{"formula": "reactant complex of the gas-phase protolysis Co(EtCp)2 + HCOOH → Co(EtCp)(HCOO) + EtCpH", "case": "doublet; EtCpH: 1-ethylcyclopentadiene", "xc": "r2SCAN-D4//ωB97X-D3(BJ)", "remark": "not checked against measurements", "ΔH_298 with respect to the isolated reactants [kJ mol⁻¹]": -27.4}
{"formula": "amorphous phase of In-Ga-Zn-O with 1:3:2 cation stoichiometry", "case": "O atom (bonded to 1 Ga and 2 Zn; 3.21 Å from the defect) at an O vacancy (charge +2; the missing O was bonded to 3 Ga; nearest metals Ga at 1.9 Å, Ga at 2.1 Å, Ga at 2.4 Å, Ga at 3.3 Å and Ga at 3.3 Å)", "xc": "r2SCAN", "remark": "such values missed their lab check; a learned potential made the glass; includes a lasting rearrangement of the glass", "C_Q (e²qQ/h) of ¹⁷O [MHz]": 4.84, "quadrupole asymmetry parameter η": 0.66}
{"formula": "an extra W atom in amorphous Al3O3N", "case": "charge +2, mean over cells' lowest sites", "xc": "r2SCAN", "remark": "a learned potential made the glass", "Bader effective charge of W, positive for electron loss [e]": 1.08, "total spin moment M_tot [Bohr magnetons]": 2}
{"formula": "molybdenite (moly disulfide)", "sg": "P63/mmc, no. 194", "case": "Cl_S–Se_S complex, 2H structure, lattice parameters fixed at measured values, net charge +1", "xc": "r2SCAN", "⟨q_Bader⟩ over 3 Mo atoms at 1.9 Å from the defect centre [e]": 1.20, "⟨q_Bader⟩ over 6 S atoms at 3.5 Å from the defect centre [e]": -0.60, "⟨q_Bader⟩ over 5 S atoms at 3.6 Å from the defect centre [e]": -0.61}